## NdPdSb (10-13) (space group P63/mmc)
r²SCAN results
surface energy: 0.99 J/m^2